Simulation summary

antifluorite Mg2Ge, point defect Sb_{Mg}, 1 in every 32 substituted by hybrid DFT (HSE06) (remark: doubtful: it includes the strain energy of another functional's geometry) → substitution energy 2.35 eV
Ca2PtPd(110) surface (Fm-3m, #225), thickness t = 7.3 Å by DFT (r2SCAN) → surface energy 0.90 J m-2
fergusonite LuNbO4, point defect Ge_{Nb}, 1 in every 4 substituted by DFT-LDA → cell spin magnetic moment 0.958 μ_B, max. atomic spin moment m_s 0.143 μ_B
L12 TaRh3 (Pm-3m), Pt substituting for Ta, 1 in 8 by HSE12s → electronic DOS in a window of about ±0.4 eV centered on the Fermi energy 0.494 states/eV per atom